Calculated properties

monoclinic Al1 Mo2 Nb2 W1 (No. 8) by revTPSS (remark: doubtful: it includes the strain energy of another functional's geometry) → ΔH_mix relative to Mo4WAl (C2/m) and Nb4WAl (C2/m) 4.709 meV atom⁻¹
tetragonal Ir1 Pd1 Sn1 Zn1 (No. 119) by GGA-PBEsol → enthalpy of formation -0.32 eV atom⁻¹
tetragonal Nb3 Ta5 (No. 123), (1 1 0) surface, d_slab = 11.6 Å by HSE → calculated Eg 0.00 eV
cubic Pd1 Sn1 Ti6 (No. 200), W_Ti, 1 of 24 replaced by r²SCAN → lattice parameter a 5.123 Å, mean dopant–neighbour distance over the 14 closest atoms 2.954 Å, volume change per atom -0.468 %